First-principles data

orthorhombic CsO(010)/rhombohedral RbTmO₂(101̄4) was studied in r²SCAN+rVV10, where its work of separation equals 0.510 J m-2, its shortest film–substrate distance equals 2.58 Å and its interfacial dipole energy equals 0.201 eV.